First-principles data

| formula | symmetry | system | method | remark | energy of formation [eV/atom] |
|---|---|---|---|---|---|
| MgHg2ZnSe4 | R3m | - | r2SCAN meta-GGA | - | -0.7 |
| NbPt2Co | P4/mmm | - | SCAN+rVV10 | - | -0.6 |
| GaAl7N2As6 | Pm | - | HSE06 hybrid DFT | doubtful: it includes the strain energy of another functional's geometry | -0.5 |
| Pt2Cu2Ga | R-3m | - | DFT (PBEsol) | - | -0.1 |
| Ta4RhSn | I422 | - | optB86b-vdW | - | 0.0 |
| Nb2Co3Ir | R-3m | - | PET-OMat-S (machine-learned potential) | - | -0.2 |
| HMnOI | Cmc21 | - | r2SCAN meta-GGA | - | -1.2 |
| Pb2AuO2I | R-3m | - | DFT (PBEsol) | - | -0.7 |
| Rb2TaBr6 | Fm-3m | - | SCAN | doubtful: it includes the strain energy of another functional's geometry | -1.6 |
| NbWS3Se | P3m1 | - | optB86b-vdW | doubtful: it includes the strain energy of another functional's geometry | -1.0 |
| RuPd3Ir2Si3 | Amm2 | - | PET-OMat-S (machine-learned potential) | - | -0.5 |
| Ga5NPAs3 | Cm | - | WC | doubtful: it includes the strain energy of another functional's geometry | -0.2 |
| Zr5Se4 | I4/m | - | DFT (PBEsol) | - | -1.2 |
| Ti2MnPt2CoAl2 | C222 | C222-ordered | HSE06 hybrid DFT | doubtful: it includes the strain energy of another functional's geometry | -0.8 |
| Mo3S2Se4 | P3m1 | - | HSE06+D3(BJ) | doubtful: it includes the strain energy of another functional's geometry | -0.8 |
| Sc2NiC4 | Ibam | - | DFT (PBEsol) | - | -0.3 |
| ScAlO3 | P63/mmc | - | DFT-LDA | - | -3.2 |
| Y3In2N5 | Immm | - | SevenNet-0 (machine-learned potential) | - | -1.0 |
| InPS2 | R-3m | - | r2SCAN meta-GGA | - | 0.0 |
| Cs4IrS4 | C2/m | - | r2SCAN meta-GGA | not the ground state | -1.0 |
| Co3Ge | P63/mmc | - | DFT (PBEsol) | - | -0.1 |
| VS2H | R3m | - | rMS-RPBEl | doubtful: it includes the strain energy of another functional's geometry | -0.5 |
| In2Ga3As4Sb | R3m | - | WC | doubtful: it includes the strain energy of another functional's geometry | -0.2 |
| Sc3TeS2 | P-3m1 | - | PET-MAD-S 1.6 (machine-learned potential) | doubtful: it includes the strain energy of another functional's geometry | -1.6 |